Within DFT-PBEsol, the band of the C-H stretch of CH bonded to two C and Hf (5 modes per cell) at the reacting site after the step O-H* + O-Hf(C5H5)(NMe2)2* → (O)2Hf(C5H5)(NMe2)* + HNMe2 (earlier: HfCp(NMe2)3 binds at O-H and loses NMe2 as HNMe2) on a-SiO2 surface at a coverage of 4.1 OH/nm² (1.5 nm² supercell) (remark: one small patch, and a learned potential made the glass; the product may have lower forms) is found to have an average length of the stretching bonds of 1.092 Å.

layered hexagonal AlN alloyed with Lu (16.7% of the cation sublattice), flat layers imposed (+1% biaxial strain relative to the wurtzite phase's (0001) plane, one Al40Lu8N48 SQS cell) was studied in HSE06 on r2SCAN+rVV10 geometries (remark: not checked against measurements), where its highest occupied level with respect to that of the wurtzite film, using the anions for alignment equals 1.41 eV and its conduction band offset (this phase's CBM minus the wurtzite film's, aligned on the anions) equals -0.03 eV.

Within LAK ΔSCF on r2SCAN geometries, an O atom (neighbours Ga at 1.88 Å (which has 4 O), Zn at 2.06 Å (4 O), In at 2.15 Å (6 O), In at 2.44 Å (6 O)) in amorphous In-Ga-Zn-O (In:Ga:Zn = 1:1:2) (defect-free, melt-quenched sample 5) (remark: not checked against measurements; a learned potential made the glass) is found to have an O 1s core-level shift (CLS) from the mean O binding energy in the pristine film of 0.13 eV.

Within transition-state theory on r2SCAN+rVV10, the reaction Ge (second layer) + Si (top layer) → Ge (top layer) + Si (second layer) (direct exchange between the top two layers; the two bonded atoms swap places directly, with no adatom or vacancy to help) on strained Si(001)-2x1:Cl (+3.0% in-plane, negative for compression) (surface cell area 2.51 nm²) (remark: not checked against measurements) is found to have a base-10 logarithm of the barrier-crossing rate constant in s⁻¹ at 400 °C of -13.2, a base-10 logarithm of the barrier-crossing rate constant in s⁻¹ at 600 °C of -7.1, a base-10 logarithm of the barrier-crossing rate constant in s⁻¹ at 800 °C of -3.3 and a base-10 logarithm of the barrier-crossing rate constant in s⁻¹ at 1000 °C of -0.6.